DFT results

r2SCAN meta-GGA predicts that chalcopyrite CuInS2 (102) has a surface energy of 0.6 J/m2.

r2SCAN+D4 predicts that AgP3Se6 (R3, No. 146) has a formation energy of -0.1 eV/atom.